Calculated properties

With r²SCAN, we obtain for Ti2Ta3NbN6 [P-6m2] an average volume per atom of 10 A^3/atom.